DFT results

Formula, Space group, Case, Functional, Remark, Result
LaZnSi, P-6m2, -, AM05, -, density of electronic states g(E) within roughly 0.2 eV on either side of the Fermi level 0.845 states/eV per atom; average vF 2.983 10⁵ m/s
PbGe3Se6, Pm, -, rev-vdW-DF2, -, mean nearest-neighbour (NN) distance of germanium for a coordination number of 6 2.742 Å; mean nearest-neighbour (NN) distance of lead for a coordination number of 6 2.964 Å
MnCu3Te4, P-43m, -, WC, -, volume 23 A^3/atom
Li2BaMnV2O8, P-3, "neutral Li vacancy, 42 atoms/cell", r2SCAN, -, cell spin magnetic moment 14 μB; maximum local spin moment 3.956 μB
Pt2Te, P63/mmc, "I replacing Te, sublattice concentration 1/8", r2SCAN, -, lattice parameter a 3.913 Å; length of lattice vector c 8.903 Å; mean dopant-site bond length (CN = 6) 2.748 Å; atomic volume change ΔΩ/Ω0 0.595 %
IrCu3Al6, -, "thin film exposing the (11-20) face, thickness of about 8 Å, with substitution of the outermost Al by Ga", PBEsol, -, average distance from each atom to its closest neighbor 2.452 Å; thickness t measured between outermost atomic centres 6.538 Å; nearest-neighbour distance from a substitution site to the rest of the slab 2.445 Å
Au2Cu4MgZn, C222, -, PBEsol, -, density of electronic states g(E) within roughly 0.4 eV on either side of the Fermi level 0.293 states/eV per atom; Hill-averaged shear modulus GH 38.57 GPa; polycrystalline Young's modulus (Hill) 105.9 GPa; frequency of the highest optical mode at Γ in the computed cell 302.7 cm⁻¹; ΔH_mix relative to AuCu2Zn (I-4m2) and AuCu2Mg (I-4m2) 5.239 meV per atom; ν_VRH 0.373
MgScRhPt, F-43m, -, MS-B86bl, -, computed bandgap 0.0 eV
SrCaTi2O6(100) surface, I-42m, film 5.4 angstroms in thickness, r2SCAN, -, surface formation energy 1.0 J/m2
Ag2GaAl4, R-3m, -, r2SCAN, doubtful, density of electronic states g(E) within roughly 0.2 eV on either side of the Fermi level 0.297 states/eV per atom
Fe2B2O5, P-1, "neutral O vacancy (site 5 of 5), 36-atom cell", PBEsol, -, density of electronic states g(E) within roughly 0.4 eV on either side of the Fermi level 0.249 states/eV per atom; spin polarization near EF -99.85 %; cell spin magnetic moment 32 μB; maximum local spin moment 3.480 μB
Ca2IrNi4Sb3, C222, "Ge replacing Sb (4-fold site), sublattice concentration 1/9", PET-OMat-S (machine-learned potential), -, substitutional energy -0.1 eV
SrYZn2Ga2, P-3m1, "(11-20) surface, 6.7 Å film", PBEsol, -, density of electronic states g(E) within roughly 0.2 eV on either side of the Fermi level 0.853 states/eV per atom
ZnAlNO(100) surface, Pca21, film 5.5 angstroms in thickness, HSE06, -, surface formation energy 1.3 J/m2
ZrCoGa2(010) surface, Cmcm, film 9.4 angstroms in thickness, LDA, -, electron work function 3.9 eV
Ba2AuP, R3m, "S replacing P, sublattice concentration 1/7", r2SCAN, -, lattice parameter a 4.608 Å; length of lattice vector c 23.86 Å; mean dopant-site bond length (CN = 6) 3.195 Å; atomic volume change ΔΩ/Ω0 -0.894 %
HfZrAuAg(110) surface, P4mm, film 9.8 angstroms in thickness, HSEsol, -, electron work function 4.4 eV
Ti3CuAg2S8, R-3m, -, r2SCAN, -, frequency of the highest optical mode at Γ in the computed cell 379.6 cm⁻¹; ΔH_mix relative to Ti3Cu3S8 (R-3m) and Ti3Ag3S8 (R-3m) 14.02 meV per atom
RuCuAl2(110) surface, Fm-3m, film 4.2 angstroms in thickness, BEEF-vdW, doubtful: it includes the strain energy of another functional's geometry, surface formation energy 1.6 J/m2
MgAg2SnTeSe3, Cm, -, PBEsol, -, ΔH_mix relative to MgAg2SnTe4 (I-42m) and MgAg2SnSe4 (I-42m) 5.313 meV per atom
Pd8In, I4/mmm, -, PBEsol, -, compression modulus 191 GPa
Mg3TiRh4, R-3m, "neutral Mg vacancy (next to 6 Mg and 8 Rh), 32-atom cell", PBEsol, -, density of electronic states g(E) within roughly 0.4 eV on either side of the Fermi level 0.463 states/eV per atom
uranium dibismuthide(100) surface, P4/nmm, film 4.4 angstroms in thickness, r2SCAN, not the ground state, density of electronic states g(E) within roughly 0.2 eV on either side of the Fermi level 0.665 states/eV per atom; spin polarization near EF 17.68 %; maximum local spin moment 2.446 μB
CdO, Pm-3n, "(111) surface, 3.6 Å film", LDA, -, conduction band minimum below the vacuum level 4.6 eV